DFT results

- an interstitial H2 molecule in amorphous Ga2O3, Fermi level at the conduction band minimum, against H2 gas: DD-PBE0 (remark: a learned potential made the glass; not checked against measurements) standard deviation of the formation energy of intact H2 over void-adjacent sites in charge state 0 0.15 eV